With r²SCAN ΔSCF on HSE06 geometries, we obtain for an O atom (bonded to 1 Ga at 1.89 Å, 2 Zn at 2.05 to 2.06 Å and 1 In at 2.29 Å; 2.5 Å from the defect's centre; 5.7 Å into the amorphous InGaZnO4 from the interface) at an O vacancy (charge 0; 6.4 Å into the amorphous InGaZnO4 from the interface) in a stack of amorphous Al2O3 film on amorphous InGaZnO4 (remark: atoms' shifts narrowly missed their lab check; one small model of the interface) a ΔE_B(O 1s) relative to the same atom in the defect-free system of 0.24 eV.